At the DFT-r2SCAN level, MoH2 (P63mc) shows a formation energy per atom of 0.07 eV/atom.
According to DFT-r2SCAN, LaAlH₆ (lanthanum aluminum hydride) (No. 148) has a formation energy per atom of -0.42 eV/atom.
According to DFT-r2SCAN, Hf₃NiH₄ (hafnium nickel hydride) (No. 123) has a formation energy per atom of -0.49 eV/atom.
At the r²SCAN+rVV10 level, Hg₅O (mercury oxide) (No. 166) (ISPIN = 1) shows a formation energy per atom of -0.07 eV/atom.
According to DFT-r2SCAN, K2PdH5 (P4/mmm) has a formation energy per atom of -0.29 eV/atom.
At the DFT-HSE06 level, calcium cyanate (CaC₂O₂N₂) (No. 155) shows a formation energy per atom of -1.24 eV/atom.
At the DFT-r2SCAN level, perovskite CaPdH3 (Pm-3m) shows a formation energy per atom of -0.58 eV/atom.
According to DFT-r2SCAN, AuCrS₄ (gold chromium sulfide) (No. 10) has a formation energy per atom of -0.45 eV/atom.
According to DFT-r2SCAN, Na₆Te₅ (sodium telluride) (No. 166) has a formation energy per atom of -0.90 eV/atom.
At the DFT-HSE06 level, cubic zinc sulfide shows a formation energy per atom of -0.97 eV/atom. In the lab, it shows a formation enthalpy of -206 kJ/mol (zincblende, 298.15 K).
At the r²SCAN+rVV10 level, NaSnIBr₂ (No. 9) shows a formation energy per atom of -1.07 eV/atom.
At the r²SCAN+rVV10 level, the Cd-Ga-Al compound CdGa₆Al (No. 6) shows a formation energy per atom of 0.06 eV/atom.
According to DFT-r2SCAN, NaZn₂ScS₄ (sodium zinc scandium sulfide) (No. 164) has a formation energy per atom of -1.46 eV/atom.
According to DFT-r2SCAN, NaPtGa2 (Fm-3m) has a formation energy per atom of -0.39 eV/atom.
At the DFT-r2SCAN level, lithium dihydrogen phosphate (LiH₂PO₄) (No. 9) shows a formation energy per atom of -1.94 eV/atom. Experimentally, LiH2PO4 (Pna21) has a formation enthalpy of -1586.6 kJ/mol (298 K).
According to DFT-r2SCAN, LiGaTeS (Cc) has a formation energy per atom of -0.94 eV/atom.